First-principles data

Q: What does PET-OMat-S (machine-learned potential) give for tetragonal Y3Si2 (P4/mbm)?
A: The formation enthalpy is -0.73 eV/atom.

Task: estimate the HSE06+D3 result for triclinic HfSe2Cl2 (P-1).
Answer: computed band gap Eg 2.39 eV

Q: What does GGA-PBEsol give for chalcopyrite SnMgP2?
A: The cell volume per atom is 24.8 Å3/atom.

Q: What does r²SCAN give for orthorhombic Al3Cu2NiZrY2 (Amm2)?
A: The electron-phonon coupling constant λ is 0.542 and the electron mean free path λ (300 K) is 3.331 nm.

Task: estimate the PET-OMat-S (machine-learned potential) result for orthorhombic IrCuSiS4 (Imma).
Answer: G_Hill 57.64 GPa, Young's modulus (Voigt–Reuss–Hill average) 145.6 GPa, Poisson's ratio (Voigt–Reuss–Hill average) 0.262, longitudinal wave velocity of the polycrystalline aggregate 5.577 km s⁻¹, polycrystalline transverse sound velocity 3.165 km s⁻¹ and elastic-constant Debye temperature TD 407.6 K

Q: What does GGA-PBEsol give for tetragonal Ag2BaCl8 (I422) (remark: without LO-TO splitting)?
A: The highest Γ-point phonon frequency is 343 cm-1.

Q: What does MACE-MPA-0 (machine-learned potential) give for cubic IrMoNbZr (F-43m)?
A: The longitudinal wave velocity of the polycrystalline aggregate is 5.507 km s⁻¹, the polycrystalline transverse sound velocity is 2.732 km s⁻¹ and the elastic-constant Debye temperature TD is 353.6 K.

Task: estimate the MACE-MPA-0 (machine-learned potential) result for cubic AlCo2Mn (Fm-3m) ((001) biaxial strain, ε = +0.8%).
Answer: cell volume per atom 11.8 Å3/atom

Task: estimate the GGA-PBEsol result for rhombohedral Hf2BSe (R3m).
Answer: theoretical density 11.25 g/cm³, average nearest-neighbor distance ⟨dNN⟩ 2.456 Å, lattice parameter a 3.483 Å, c-axis length 18.82 Å and average distance from the B site to its 6 nearest neighbors 2.364 Å

Q: What does GGA-PBEsol give for monoclinic NiVSi (C2/m)?
A: The near-Fermi-level density of states (DOS, window half-width ≈ 0.2 eV) is 0.716 states/eV per atom, the G_Hill is 64.16 GPa, the Young's modulus (Voigt–Reuss–Hill average) is 174.2 GPa, the free-carrier plasma energy averaged over all directions is 2.931 eV, the ⟨ρλ⟩ (orientational average) is 15.30 10⁻¹⁶ Ω m² and the Poisson's ratio (Voigt–Reuss–Hill average) is 0.358.

Q: What does GGA-PBEsol give for SnSi4 (I-4m2) (remark: without LO-TO splitting)?
A: The highest Γ-point phonon frequency is 468 cm-1.

Task: estimate the r²SCAN+rVV10 result for rhombohedral Ba2TeI2 (R-3m).
Answer: lowest q = 0 optical phonon frequency ν_opt (minus sign if imaginary) 40.94 cm-1

Task: estimate the HSEsol result for orthorhombic Ag2PS3 (Imm2).
Answer: elastic-constant Debye temperature TD 238.8 K

Task: estimate the PET-OMat-S (machine-learned potential) result for HfMoV4 (F-43m).
Answer: formation enthalpy -0.03 eV/atom

Task: estimate the r²SCAN result for rhombohedral PdIr (R-3m).
Answer: near-Fermi-level density of states (DOS, window half-width ≈ 0.2 eV) 1.227 states/eV per atom, average vF 4.754 10⁵ m/s, free-carrier plasma energy averaged over all directions 8.004 eV, intraband plasma energy for polarisation parallel to the basal plane 7.935 eV, ħω_p,c 8.141 eV and ⟨ρλ⟩ (orientational average) 4.704 10⁻¹⁶ Ω m²

Q: What does rev-vdW-DF2 give for ZrHfNbN3 (P3m1)?
A: The near-Fermi-level density of states (DOS, window half-width ≈ 0.2 eV) is 0.346 states/eV per atom.

Task: estimate the PET-OMAD-S (machine-learned potential) result for monoclinic In4SSe (C2/m) ((001) biaxial strain, ε = +1%).
Answer: cell volume per atom 25.7 Å3/atom

Q: What does r²SCAN give for tetragonal CuNb2Ti3 (P4/mmm)?
A: The ρλ along the c-axis is 20.56 10⁻¹⁶ Ω m².

Q: What does SCAN give for Ag3Al (I4/mmm) (remark: doubtful: it includes the strain energy of another functional's geometry)?
A: The formation enthalpy is -0.09 eV/atom.

Q: What does GGA-PBEsol give for rhombohedral SnCrS2 (R-3m) (remark: not the ground state; without LO-TO splitting)?
A: The highest Γ-point phonon frequency is 337 cm-1.

Task: estimate the GGA-PBEsol result for K2InGaS4 (I-4).
Answer: cell volume per atom 26.5 Å3/atom

Q: What does vdW-DF give for cubic BiFePbSrO6 (F-43m) (using the SrPbFeNbO6 cell parameters)?
A: The magnetization M is 0.43 μB per atom.

Task: estimate the rVV10 result for monoclinic ThMgIBr5 (Cm).
Answer: cell volume per atom 35.5 Å3/atom

Task: estimate the PBEsol+DMFT result for trigonal SnRu2MnSc2 (P-3m1).
Answer: largest long-lived d-shell local moment in the paramagnetic state 3.122 μB and largest instantaneous d-electron local moment 3.347 μB